* amorphous In-Ga oxide (In:Ga = 3:1), In atom (bonded to 5 O at 2.06 to 2.32 Å), defect-free, quenched sample 6: r2SCAN with semicore states (remark: such values missed their lab check, which had only other elements; a learned potential made the glass) quadrupole coupling C_Q of ¹¹⁵In 138 MHz
* In₂O₃ (amorphous), O atom (bonded to 4 In; 3.48 Å from the defect) at interstitial H (charge +1; as a hydroxyl; nearest metals In at 2.6 Å, In at 2.6 Å, In at 2.6 Å, In at 2.7 Å and In at 2.8 Å): LAK on r2SCAN geometries (remark: such values missed their lab check; a learned potential made the glass) quadrupole coupling C_Q of ¹⁷O 2.98 MHz
* Au in Fm-3m, Bi migration by the vacancy mechanism, on Au's site, paired with a vacancy of Au: optB86b-vdW on r2SCAN geometries (remark: the same calculation in r2SCAN missed its lab check on differences between solutes) activation energy of diffusion with equilibrium vacancies 0.93 eV, activation energy of diffusion at a fixed vacancy concentration 0.32 eV
* Ni_Al at the RhAl(110)/α-quartz SiO₂(0001) coincidence interface with O-terminated SiO₂, lowest-energy site, one solute atom per 1.25 nm², 10:6 surface unit cell match, twist angle 0°, SiO₂ strain 0.9% and -1.1%: r2SCAN (remark: an idealized interface, with no sites tried inside the SiO2; the partner has distorted) shortest Ni-Rh distance from the solute 2.47 Å, shortest Ni-Al distance from the solute 2.87 Å, Bader charge of the Ni solute 0.20 e, Hirshfeld magnetic moment of the Ni solute 0.92 μB, Voronoi volume of the Ni solute 13.0 Å³
* ruthenium in Fm3̄m, no. 225, relaxed [111] tensile loading at a fixed hydrostatic pressure of 4 GPa, with the pressurized crystal as the stress and strain reference: RPBE (remark: past the first instability in r2SCAN) true tensile stress (at 20% tensile strain) 49.5 GPa, true tensile stress (at 22.5% tensile strain) 48.8 GPa, true tensile stress (at 25% tensile strain) 47.4 GPa
* MgO in Fm-3m, Sc on Mg's site next to interstitial H, charge +1, spin 1/2, about C3v symmetry, nucleus: Mg with 1 H at 1.88 Å and 6 O at 2.04 to 2.24 Å, 1.88 Å from the atom with the most spin, mean of 3 alike: DD-PBE0 on HSE06 geometries (remark: this charge is never the stable one; the isotropic part lacks core polarization) isotropic ²⁵Mg hyperfine coupling a 2.75 MHz, axial ²⁵Mg hyperfine coupling b (A∥ = a + 2b) -0.53 MHz
* hydroxylated anatase TiO₂(001) surface (4.7 terminal OH/nm²), S atom (in SH; bonded to H, and to Ti of the surface; accepting an H bond from O) of the adsorbed product of the step OH* + H2S → SH* + H2O, at a coverage of 0.78/nm²: PBEsol ΔSCF on r2SCAN+rVV10 geometries (remark: its lab check passed, but had no case like this; the real surface's full reconstruction is left out; the product may have lower forms) core-level S 2p3/2 binding energy (from the vacuum level of the adsorbate-free surface, calibrated to one measured line) 167.45 eV
* CH₃ adsorbed on Al-terminated γ-TiAl(110) precovered with 7.3 I per nm², in-plane cell area 1.37 nm²: rev-vdW-DF2 (remark: the surface itself rearranges; the layer rearranges into a lower form than its reference; the layer has a lower arrangement that the search missed; the search may have missed a lower arrangement of the layer; may include a further rebuilding of the surface) net Bader charge on the adsorbate -0.98 e, work function change on adsorption 0.00 eV, highest harmonic wavenumber of the adsorbate 2892 cm-1
* wet-etch step in which HF in water breaks the Hf-O bond of the HfO₂ cluster model Hf(OH)F₂-OHf(OH)₃, 3 additional explicit water molecules, 1 M etchant, pathway in which the metal first binds the incoming group: PBE0-D3(BJ)/SMD//B3LYP-D4 (remark: this method missed its lab check; includes the metal's uptake of water; the metal may hold too few waters; forms with a further bridge, which can be much lower, were left out) Gibbs energy of the reactant complex relative to the separated reactants (25 °C) -80.4 kJ/mol, Gibbs energy of the first transition state relative to the separated reactants (Hf-F forms and H transfer, 25 °C) -60.1 kJ/mol, Gibbs energy of the intermediate relative to the separated reactants (with the bond whole and a new group other than water on the metal, 25 °C) -139.0 kJ/mol, Gibbs energy of the second transition state relative to the separated reactants (Hf-O breaks, 25 °C) -81.3 kJ/mol, Gibbs energy of the product complex relative to the separated reactants (25 °C) -103.0 kJ/mol
* the gas-phase protolysis Pt(CH3)CpI2 + HI → PtCpI3 + CH4: PW6B95-D3(BJ)//ωB97X-D3(BJ) (remark: the same calculation in ωB97M-V missed its lab check on activation energies) activation enthalpy at 298 K (from separated reactants, singlet path) 130.1 kJ/mol
* co-substituted antipolar Pbca-Hf₀.₅Zr₀.₅O₂ with Y at a cation fraction of 12.5% and F at an anion fraction of 6.25%, zero pressure, one Hf₁₄Zr₁₄Y₄O₆₀F₄ SQS: r2SCAN+rVV10 mean Bader charge of Y 2.26 e, mean Bader charge of Hf 2.73 e, mean Bader charge of Zr 2.69 e, mean Bader charge of O -1.36 e, mean Bader charge of F -0.82 e
* amorphous InGaZnO₄ surface with OH at an areal density of 6.9 nm⁻², O atom (in C6H15O3Ti; bonded to C and Ti) of the adsorbed product of the step O-Ti(OiPr)3* + H2O → O-Ti(OH)(OiPr)2* + iPrOH (earlier: Ti(OiPr)4 binds at O-H and loses OiPr as iPrOH), at a coverage of 0.86/nm²: r2SCAN+rVV10 (remark: one small patch, and a learned potential made the glass; the surface is metastable, as it has a lower form; the product may have lower forms) bond length O-C 1.42 Å, bond length O-Ti 1.81 Å, height above the adsorbate-free surface's top heavy atom 1.6 Å
* reaction Al(CH3CH(CH2)CH3)3* → Al(CH3CH(CH2)CH3)2* + CH3CH(CH2)CH3* on Al-terminated θ-CuAl2(001) precovered with 1.6 hfac per nm², 1.83 nm² cell, hfac: hexafluoroacetylacetonate: harmonic transition-state theory on RPBE//rev-vdW-DF2 (remark: the surface itself rearranges; it may split as it lands; the barrier may be far too high, as the top wasn't joined to the reactant; no saddle, as the path falls straight to the products; may be too fast, as any rise to the separated fragments isn't counted; the reactant is unbound in this method, so this means little) log10 of the forward rate constant in s⁻¹ (200 °C) -6.0, log10 of the forward rate constant in s⁻¹ (300 °C) -3.2, log10 of the forward rate constant in s⁻¹ (400 °C) -1.3
* As in place of one Ti atom 1.3 Å below the Si-terminated C49-TiSi2(021) surface, axes a < c < b, As relaxes off the site: RPBE on rescaled rev-vdW-DF2 geometries (remark: the same calculation in rev-vdW-DF2 missed its lab check on pure metals; the real surface would probably be partly covered by its own adatoms; metastable, as the impurity lies lower away from the site; reference state: metastable, as a structure with a displaced host atom lies lower) segregation energy (from the like site 4.5 Å deep, negative if this site is favored) -2.00 eV
* reaction MoH2Cp2* → MoH2(cyclo[CCHCHCHCH])(Cp)* + H* on Si-terminated tetragonal MoSi2(112) precovered with 7.3 H per nm², in-plane cell area 1.65 nm²: harmonic transition-state theory on r2SCAN+rVV10//rev-vdW-DF2 (remark: the same calculation in rev-vdW-DF2 missed its lab check on clean surfaces' barriers; the surface itself rearranges; may be too fast, as any rise to the separated fragments isn't counted) log10 of the forward rate constant in s⁻¹ (200 °C) 0.7, log10 of the forward rate constant in s⁻¹ (300 °C) 2.7, log10 of the forward rate constant in s⁻¹ (400 °C) 4.1
* zincblende zinc sulfide, P-on-S substitution (P_S), net magnetization 1 μB (q = +2), 0 μB (q = +1): r2SCAN (remark: one charge is never the lowest (negative U); the spin is unsure; one charge would lose its carrier to a band) mass-weighted displacement ΔQ between the charge states (+2/+1) 3.79 amu^½ Å, largest displacement of an atom between the charge states (+2/+1) 0.35 Å